Simulation summary

## K2BaMoWO8 (R3m)
WC results
remark: doubtful: the cell and its end members may not have kept one structure
E_mix (ref. K2BaMo2O8 and K2BaW2O8, both R-3m): 0.049 meV per atom